{"compound": "Mn2OF3", "space_group": "#74", "method": "r2SCAN+U", "magnetic moment [μB per atom]": 1.5}
{"compound": "La7Se8", "space_group": "#225", "method": "r2SCAN+rVV10", "magnetic moment [μB per atom]": 0.0}
{"compound": "Cu4PdTb", "space_group": "#216", "method": "r2SCAN", "remark": "4f moments left out", "magnetic moment [μB per atom]": 0.0}
{"compound": "ScBr2Cl", "space_group": "#12", "method": "HSE06+D3", "magnetic moment [μB per atom]": 0.0}
{"compound": "Zn5Cu2Ru", "space_group": "#139", "method": "r2SCAN", "magnetic moment [μB per atom]": 0.0}
{"compound": "Zn7Pd4La3", "space_group": "#71", "method": "r2SCAN", "magnetic moment [μB per atom]": 0.0}
{"compound": "V3SrO7", "space_group": "#59", "method": "r2SCAN", "magnetic moment [μB per atom]": 0.0}
{"compound": "Sc3GeS2", "space_group": "P-3m1", "method": "r2SCAN", "magnetic moment [μB per atom]": 0.0}
{"compound": "ordered HgTe0.25S0.75", "space_group": "#121", "method": "r2SCAN+rVV10", "magnetic moment [μB per atom]": 0.0}
{"compound": "Ta2Mg4O9", "space_group": "#14", "method": "HSE06", "magnetic moment [μB per atom]": 0.0}
{"compound": "breyite (CaSiO3)", "space_group": "P-1", "method": "r2SCAN+rVV10", "magnetic moment [μB per atom]": 0.0}
{"compound": "BiCa2O4", "space_group": "#55", "method": "r2SCAN+rVV10", "magnetic moment [μB per atom]": 0.0}
{"compound": "Tb2BaTe4", "space_group": "#62", "method": "r2SCAN", "remark": "4f moments left out", "magnetic moment [μB per atom]": 0.0}
{"compound": "GaTiO3", "space_group": "P-3", "method": "r2SCAN", "magnetic moment [μB per atom]": 0.0}
{"compound": "NbI2Br2", "space_group": "#71", "method": "HSE06+D3", "magnetic moment [μB per atom]": 0.0}
{"compound": "Hf3C2N", "space_group": "#164", "method": "r2SCAN", "magnetic moment [μB per atom]": 0.0}
{"compound": "FeMn3Sc2", "space_group": "#63", "method": "r2SCAN", "remark": "the magnetic order is undecided", "magnetic moment [μB per atom]": 0.6}
{"compound": "Pd6TiLi", "space_group": "#225", "method": "r2SCAN", "magnetic moment [μB per atom]": 0.0}
{"compound": "Cs2Rb4O", "space_group": "I4/mmm", "method": "r2SCAN", "remark": "the magnetic order is undecided", "magnetic moment [μB per atom]": 0.1}
{"compound": "RuCs4O5", "space_group": "#5", "method": "r2SCAN", "magnetic moment [μB per atom]": 0.0}
{"compound": "Ba2CaB2O6", "space_group": "#12", "method": "r2SCAN", "magnetic moment [μB per atom]": 0.0}
{"compound": "ZnFe8", "space_group": "#139", "method": "r2SCAN", "magnetic moment [μB per atom]": 2.3}
{"compound": "Na6CdCl8", "space_group": "Fm-3m", "method": "r2SCAN", "magnetic moment [μB per atom]": 0.0}
{"compound": "wurtzite-derived Zn2PN3", "method": "HSEsol", "magnetic moment [μB per atom]": 0.0}